zincblende aluminum arsenide(1 1 0) (12.2 Å slab) was studied in PBE, where its surface energy σ equals 0.7 J/m2. Within PBEsol, InGaN2(1 0 0) (Pmn21, No. 31) (8.4 Å slab) is found to have a surface energy σ of 1.4 J/m2. The (010) surface of PdSeS (P212121) (8.6 Å film) was studied in PBEsol, where its surface energy σ equals 0.6 J/m2. In experiments on Nb (Im-3m), the mean surface energy is 2.1 J/m² (high temperature, printed temperature unit doubtful). Within PBEsol, body-centered cubic niobium(0 0 1) (9.8 Å slab) is found to have a surface energy σ of 2.6 J/m2. InGaAl2Sb4(0 1 0) (Cm, No. 8) (11.0 Å slab) was studied in PBE+D3 (remark: doubtful: it includes the strain energy of another functional's geometry), where its surface energy σ equals 0.6 J/m2. Within PBE, HgIn2(1 0 0) (I4/mmm, No. 139) (6.8 Å slab) (remark: doubtful: it includes the strain energy of another functional's geometry) is found to have a surface energy σ of 0.5 J/m2. Within PET-OMat-S (machine-learned potential), In3Al2P4As(11-20) (R3m, No. 160) (4.0 Å slab) is found to have a surface energy σ of 0.5 J/m2. The (11-20) surface of TlAlPAs (P3m1) (8.2 Å film) was studied in r2SCAN, where its surface energy σ equals 0.4 J/m2. Within PET-OMat-S (machine-learned potential), zircon-type hafnium silicate(1 1 0) (11.6 Å slab) is found to have a surface energy σ of 1.2 J/m2. Within LDA, cubic indium nitride(1 1 0) (7.1 Å slab) is found to have a surface energy σ of 1.6 J/m2. Within LDA, ZnAl3C3(11-20) (R3m, No. 160) (5.1 Å slab) (remark: doubtful: it includes the strain energy of another functional's geometry) is found to have a surface energy σ of 1.9 J/m2. AgCu2Sn(1 0 0) (Pmn21, No. 31) (4.4 Å slab) was studied in PET-OMAD-S (machine-learned potential), where its surface energy σ equals 0.9 J/m2. Within LDA, yttrium nitride(0 0 1) (Fm-3m, No. 225) (14.5 Å slab) is found to have a surface energy σ of 1.2 J/m2. Within WC, Sc3Cd(0001) (P63/mmc, No. 194) (7.8 Å slab) (remark: doubtful: it includes the strain energy of another functional's geometry) is found to have a surface energy σ of 1.3 J/m2. Within rigid-ion Morse (force field), Mg3ZnO4(11-20) (P3m1, No. 156) (4.8 Å slab) is found to have a surface energy σ of 1.2 J/m2. Nb2AsP(0 1 0) (Imm2, No. 44) (8.5 Å slab) was studied in RPBE (remark: doubtful: it includes the strain energy of another functional's geometry), where its surface energy σ equals 2.3 J/m2. CaCdAsBr(11-20) (P-6m2, No. 187) (4.8 Å slab) was studied in PET-OMAD-S (machine-learned potential), where its surface energy σ equals 0.1 J/m2. Within PBEsol, B20 manganese monosilicide(0 0 1) (4.5 Å slab) (remark: doubtful: it includes the strain energy of another functional's geometry) is found to have a surface energy σ of 2.4 J/m2. Within SevenNet-l3i5 (machine-learned potential), Ga2Al2PN3(1 1 0) (Fmm2, No. 42) (9.5 Å slab) is found to have a surface energy σ of 1.3 J/m2. Within r2SCAN, columbite-type tin dioxide(0 0 1) (10.5 Å slab) is found to have a surface energy σ of 1.7 J/m2. Within PBEsol, NaLiSb2Se4(0 1 0) (Cm, No. 8) (11.5 Å slab) is found to have a surface energy σ of 0.2 J/m2. When Ag (Fm-3m) is measured, the mean surface energy is 1.14 J/m² (crystal-vapor). silver(0 0 1) (Fm-3m, No. 225) (8.0 Å slab) was studied in LDA, where its surface energy σ equals 1.3 J/m2. ZrTi2C(11-20) (P63/mmc, No. 194) (4.5 Å slab) was studied in PW91 (remark: doubtful: it includes the strain energy of another functional's geometry), where its surface energy σ equals 2.3 J/m2. The (001) surface of rock-salt ZrN (Fm-3m) (11.4 Å film) was studied in PBEsol, where its surface energy σ equals 1.6 J/m2. Within AM05, alpha-strontium disilicide(0 0 1) (9.8 Å slab) (remark: doubtful: it includes the strain energy of another functional's geometry) is found to have a surface energy σ of 0.9 J/m2. Sc2InAlN4(0 1 0) (C2/m, No. 12) (4.8 Å slab) was studied in PET-MAD-S 1.6 (machine-learned potential), where its surface energy σ equals 2.7 J/m2. Within SevenNet-l3i5 (machine-learned potential), AlGa2N3(1 0 0) (Imm2, No. 44) (6.3 Å slab) is found to have a surface energy σ of 1.9 J/m2. γ-TiCu(1 0 0) (P4/nmm, No. 129) (9.4 Å slab) was studied in PBEsol (remark: doubtful: it includes the strain energy of another functional's geometry), where its surface energy σ equals 2.3 J/m2. Within LDA, the (10-10) surface of wurtzite AlN (P63mc) (8.1 Å film) (remark: doubtful: it includes the strain energy of another functional's geometry) is found to have a surface energy σ of 2.6 J/m2. LiZn(0 0 1) (Fd-3m, No. 227) (5.9 Å slab) was studied in rSCAN (remark: doubtful: it includes the strain energy of another functional's geometry), where its surface energy σ equals 0.9 J/m2. Within PET-OMat-S (machine-learned potential), Co2NiSi6(11-20) (P-3m1, No. 164) (3.8 Å slab) is found to have a surface energy σ of 1.5 J/m2. Within MACE-MPA-0 (machine-learned potential), the (100) surface of HfZrAs4 (Pmn21) (3.6 Å film) is found to have a surface energy σ of 0.9 J/m2.